First-principles data

LAK on r2SCAN geometries gives the P63mc phase of GaN incorporating 2.7×10²¹ Sn atoms per cm³ in place of 6.25% of its N atoms (periodic charge-neutral doping, pristine r2SCAN lattice constants, SOC not included) (remark: not checked against measurements) a dopant-induced shift of the lowest split conduction-band-edge level in the minority spin channel of -0.092 eV, a spectral weight, lowest split CBM level (minority spin) of 74 %, a doping-induced shift of the second-lowest level of the split conduction band edge (minority spin) of 1.649 eV and a spectral weight of the 2nd-lowest sublevel of the split CB edge for minority spin of 7 %. DFT-r2SCAN gives MgZnO2(Pmc21):Sn_Mg 12.5%, 2.6×10²¹ cm⁻³ (periodically doped ordered alloy, neutral impurities, r2SCAN cell parameters from before doping, excluding SOC) (remark: not checked against measurements; the host is distorted throughout the cell; the conduction band edge is ill-defined) a shift with doping of the lowest-lying state of the split conduction band minimum (CBM) of -1.750 eV, a lowest-sublevel spectral weight of the split conduction band minimum (CBM) of 42 %, a shift of the second-lowest split CBM level upon doping of 1.019 eV and an unfolding weight of the second CBM sublevel in order of increasing energy of 51 %. HSE06 on r2SCAN geometries predicts that Ga-doped wurtzite CdS (P6₃mc) with 6.25% of the Cd sites replaced by Ga (1.2×10²¹ cm⁻³) (ordered neutral dopants, r2SCAN+rVV10 lattice parameters of the pristine host, spin-orbit coupling neglected) (remark: not checked against measurements) has a shift with doping of the lowest-lying state of the split conduction band minimum (CBM) of -0.405 eV, a lowest-sublevel spectral weight of the split conduction band minimum (CBM) of 83 %, a shift of the second-lowest split CBM level upon doping of 0.790 eV and an unfolding weight of the second CBM sublevel in order of increasing energy of 14 %. DFT-r2SCAN predicts that heavily chlorine-doped ZnTe (F-43m, 1.1×10²¹ dopant atoms/cm³ on 6.25% of the tellurium sites) (ordered neutral dopants, r2SCAN+rVV10 lattice parameters of the pristine host, spin-orbit coupling neglected) (remark: not checked against measurements) has a shift with doping of the lowest-lying state of the split conduction band minimum (CBM) of -0.398 eV, a lowest-sublevel spectral weight of the split conduction band minimum (CBM) of 83 %, a shift of the second-lowest split CBM level upon doping of 0.635 eV and an unfolding weight of the second CBM sublevel in order of increasing energy of 11 %. r2SCAN on r2SCAN+rVV10 geometries gives hexagonal 2H-MoS2 (P63/mmc) with S sites 2.08% occupied by C (7.7×10²⁰ dopants/cm³) (layered crystal in bulk form, neutral dopant superlattice, r2SCAN+rVV10 cell parameters of the undoped host, SOC excluded) (remark: not checked against measurements) a shift with doping of the lowest-lying state of the split conduction band minimum (CBM) of 0.042 eV, a lowest-sublevel spectral weight of the split conduction band minimum (CBM) of 81 %, a shift of the second-lowest split CBM level upon doping of 0.309 eV and an unfolding weight of the second CBM sublevel in order of increasing energy of 8 %. HSE06 on r2SCAN geometries gives Si:S (Fd-3m, [S] = 7.7×10²⁰ cm⁻³, 1.56% of Si sites) (periodic charge-neutral doping, pristine r2SCAN lattice constants, SOC not included) (remark: not checked against measurements; its carriers are neither clearly free nor bound; the conduction band edge is ill-defined) a shift with doping of the lowest-lying state of the split conduction band minimum (CBM) of -0.307 eV, a lowest-sublevel spectral weight of the split conduction band minimum (CBM) of 47 %, a shift of the second-lowest split CBM level upon doping of 0.029 eV, an unfolding weight of the second CBM sublevel in order of increasing energy of 26 %, a doping-induced shift of the third-lowest CBM sublevel of 0.280 eV and a third-lowest split CB-edge level spectral weight of 24 %. LAK on r2SCAN+rVV10 geometries gives HfS2 (P-3m1) with N on 1.04% of the S sites (3.1×10²⁰ cm⁻³) (bulk layered crystal, periodic array of neutral dopants, at the undoped r2SCAN+rVV10 lattice, no spin-orbit coupling) (remark: not checked against measurements) a shift with doping of the lowest-lying state of the split conduction band minimum (CBM) of -0.042 eV, a lowest-sublevel spectral weight of the split conduction band minimum (CBM) of 77 %, a shift of the second-lowest split CBM level upon doping of 0.332 eV and an unfolding weight of the second CBM sublevel in order of increasing energy of 13 %. TASK on r2SCAN geometries gives rhombohedral (R3m) InGaZnO4 in which 6.25% of the In is replaced by Nb ([Nb] = 7.7×10²⁰ cm⁻³) (Ga and Zn in separate layers, periodic neutral dopants, undoped r2SCAN lattice, site symmetry 3m, no SOC) (remark: not checked against measurements; another form is close in energy, and other methods may prefer it; dopant states pin the Fermi level, so the carrier count is an estimate) a change in energy on doping of the lowest component of the split majority-spin conduction band edge of -0.139 eV, a spectral weight (lowest level of the split CB edge, majority spin) of 37 %, an energy shift upon doping of the second-lowest majority-spin level of the split conduction band minimum of 0.087 eV and a second-lowest split CB-edge level spectral weight, majority spin of 62 %. HSE06 on r2SCAN geometries gives beta-Ga2O3 (C2/m) containing 1.6×10²¹ lead atoms per cubic centimeter in place of 4.17% of its gallium atoms (neutral dopant in a periodic supercell, site coordinated by 6 O, undoped r2SCAN lattice parameters, C_s site symmetry, without SOC) (remark: not checked against measurements; another form is close in energy, and other methods may prefer it; the conduction band edge is ill-defined) a change in energy on doping of the lowest component of the split majority-spin conduction band edge of -1.771 eV, a spectral weight (lowest level of the split CB edge, majority spin) of 36 %, an energy shift upon doping of the second-lowest majority-spin level of the split conduction band minimum of 0.560 eV and a second-lowest split CB-edge level spectral weight, majority spin of 62 %. TASK on r2SCAN geometries predicts that InSb (F-43m) with N replacing 6.25% of the Sb atoms (9.0×10²⁰ cm⁻³) (ordered neutral dopants, r2SCAN+rVV10 lattice parameters of the pristine host, spin-orbit coupling neglected) (remark: not checked against measurements; the doped cell's gap is inverted; the doped cell is a semimetal) has a shift with doping of the lowest-lying state of the split conduction band minimum (CBM) of -0.846 eV, a lowest-sublevel spectral weight of the split conduction band minimum (CBM) of 69 %, a shift of the second-lowest split CBM level upon doping of 1.518 eV and an unfolding weight of the second CBM sublevel in order of increasing energy of 26 %. HSE06 on r2SCAN geometries gives Ti-doped 4H-SiC (P6₃mc, 3.0×10²¹ cm⁻³, 6.25% of Si sites substituted) (dopants: neutral and periodic, site: quasi-cubic, neighbors: 4 C, lattice: undoped r2SCAN, site symmetry: 3m, SOC: off) (remark: not checked against measurements; another form is close in energy, and other methods may prefer it) a shift with doping of the lowest-lying state of the split conduction band minimum (CBM) of -0.104 eV, a lowest-sublevel spectral weight of the split conduction band minimum (CBM) of 40 %, a shift of the second-lowest split CBM level upon doping of -0.053 eV, an unfolding weight of the second CBM sublevel in order of increasing energy of 40 %, a doping-induced shift of the third-lowest CBM sublevel of 0.501 eV and a third-lowest split CB-edge level spectral weight of 8 %. DFT-r2SCAN gives Pb-doped 4H-SiC (P6₃mc, 3.0×10²¹ cm⁻³, 6.25% of Si sites substituted) (periodically repeated neutral dopants, h site coordinated by 4 C, r2SCAN lattice constants of the pristine host, site symmetry 3m, no SOC) (remark: not checked against measurements; another form is close in energy, and other methods may prefer it) a shift with doping of the lowest-lying state of the split conduction band minimum (CBM) of -0.140 eV, a lowest-sublevel spectral weight of the split conduction band minimum (CBM) of 22 %, a shift of the second-lowest split CBM level upon doping of 0.083 eV, an unfolding weight of the second CBM sublevel in order of increasing energy of 31 %, a doping-induced shift of the third-lowest CBM sublevel of 0.407 eV and a third-lowest split CB-edge level spectral weight of 29 %.